wurtzite GaN [P63mc], Mn on Ga's site next to Sc on Ga's site, charge 0, spin 2, about Cs symmetry, nucleus: Ga with 4 N at 1.94 to 1.95 Å, 3.13 Å from the atom with the most spin, mean of 2 alike by HSE06 (remark: the isotropic part lacks core polarization) → ⁶⁹Ga principal hyperfine coupling constant (smallest in magnitude) 12.9 MHz, ⁶⁹Ga principal hyperfine coupling constant (second largest in magnitude) 13.8 MHz, ⁶⁹Ga A-tensor eigenvalue of largest magnitude 16.1 MHz
BeSe [F-43m], in tension along [100], other stresses relaxed by r²SCAN (remark: past the first instability in r2SCAN) → σ$_{true}$ (tension, ε = 30%) 30.0 GPa, σ$_{true}$ (tension, ε = 32.5%) 31.5 GPa, σ$_{true}$ (tension, ε = 35%) 32.9 GPa, σ$_{true}$ (tension, ε = 37.5%) 34.0 GPa, σ$_{true}$ (tension, ε = 40%) 34.9 GPa, σ$_{true}$ (tension, ε = 42.5%) 35.7 GPa